Simulation summary

r²SCAN predicts that the Mg₈Sn(010) surface (Cmcm) has a surface energy γ of 0.60 J/m².
r²SCAN predicts that YAu₃Zn₂ (Pnma) has a theoretical energy gap of 0.00 eV.
r²SCAN gives AcTiO₃ (Pm-3m) a maximum local magnetic moment of 0.33 μB, a volume magnetization μ_0M of 0.00 T, a magnitude of the spin polarisation of the Fermi-level density of states of 0.00 % and a ferromagnetic stabilization energy relative to the lowest competing magnetic order of -8 meV per magnetic atom.
r²SCAN gives BiTh₂N₂ (I4/mmm) an E_form of -1.72 eV/atom.
r²SCAN gives the (100) surface of V11Ge8 (Pnma) (remark: on (100), next to V) a kinetic barrier to dissociation of surface-bound H₂ with the r2SCAN meta-GGA of 0.23 eV, a final-state energy for H₂ dissociation onto adjacent sites (r2SCAN) of -1.32 eV and a r2SCAN transition-state energy for H₂ dissociation of -0.28 eV.
r2SCAN+U predicts that GeMoO₄ (C2/m) has a maximum local magnetic moment of 1.03 μB, a volume magnetization μ_0M of 0.00 T and a ferromagnetic stabilization energy relative to the lowest competing magnetic order of -131 meV per magnetic atom.
r2SCAN+U+rVV10 gives GdCrO3 (Pnma) a K_0 of 208 GPa.
HSE06 gives ZnBe₃Te₄ (I-42m) a theoretical minimum direct band gap of 2.72 eV and a theoretical E_g (with SOC) of 2.41 eV.
r2SCAN+rVV10 gives Hf₁₀In₃Sb₃ (Fmm2) a magnetization M of 0.00 μB/atom.
HSE06 gives In₃TaO₇ (P-1) a theoretical minimum direct band gap of 3.23 eV, a density of 7.80 g/cc and a signed distance to the hull of all other phases (positive above) of 106 meV/atom.
r²SCAN predicts that hafnon (HfSiO₄) has an elongation of the crystal's equilibrium form of 1.425, a flatness of the Wulff construction of 1, a Wulff area ratio A_{hkl}/A_total for the dominant form of 53 %, a mean specific surface energy of the Wulff polyhedron of 1.41 J/m², an energy of formation of a 5 nm nanocrystal of -3.324 eV/atom and a degree of sphericity of the equilibrium crystal habit of 0.90.
PBEsol with ACBN0's U's gives Li₄AlSbO₆ (C2) a site-averaged ACBN0 Hubbard correction U for the p manifold of the anion with the highest electronegativity of 9.2 eV.
r2SCAN+rVV10 gives a neutral I vacancy in KAuI4 (P21/c) (I-rich) a formation energy of 0.98 eV.
HSE06 gives Ba₂Sn₃S₈ (Pc) an E_form of -1.01 eV/atom.
r²SCAN gives NdThPd₆ (P4/mmm) an E_form of -0.92 eV/atom.
r²SCAN predicts that ZnBe₂Se₃ (Cc) has a theoretical energy gap of 3.12 eV.
r2SCAN+rVV10 gives AgCu₃In₄Te₈ (P1) a magnetization M of 0.00 μB/atom.
RPBE gives the ErPd₂Si₂(112) surface (I4/mmm) (remark: on (112), next to Er and Pd) a DFT-RPBE energy of side-by-side H₂ dissociation products of 0.29 eV.
r2SCAN+rVV10 gives MgHg₁₂ (Im-3) a density of 13.05 g/cc, an atomization energy per atom of 0.85 eV/atom and an electronic density of states at the Fermi level N(E_F) of 0.33 per eV per atom.
HSE06 predicts that AgZn₂AlTe₄ (I-42m) has a theoretical minimum direct band gap of 2.07 eV.
r²SCAN predicts that Ti₁₆Sn₃RuO₄₀ (P1) has a K_0 of 203 GPa.
HSE06+D3 gives GaAlSb2 (P-4m2) a theoretical minimum direct band gap of 1.36 eV, a theoretical E_g (with SOC) of 0.94 eV, a density of 5.06 g/cc and a signed distance to the hull of all other phases (positive above) of 5 meV/atom.
HSE06 predicts that Rb₂HfSi₃O₉ (P6₃/m) has a theoretical energy gap of 6.75 eV.
r²SCAN gives Hf₃CBi (Cmcm) a density of 13.35 g/cc, a signed distance to the hull of all other phases (positive above) of 0 meV/atom, an atomization energy per atom of 6.38 eV/atom and an electronic density of states at the Fermi level N(E_F) of 0.41 per eV per atom.